{"formula": "rhombohedral LAO", "case": "migration of the Sb interstitial, path: the lowest for long-range travel, charge +3", "xc": "r2SCAN", "remark": "rough, as the host's stress is far from linear; a rival form or path lies close; an unconfirmed saddle; it may have changed its form; not checked against measurements", "activation energy for migration in the most favorable orientation, uniaxially stressed along [100] to +1% strain [eV]": 1.819}